A neutral ruthenium-on-platinum antisite defect (Ru_Pt) (next to 8 Al and 2 Cu) in RuPt₂CuAl₈ [P422] (24-atom supercell, referenced to the pure elements) was studied in HSE (remark: doubtful: it includes the strain energy of another functional's geometry), where its formation energy equals 0.70 eV.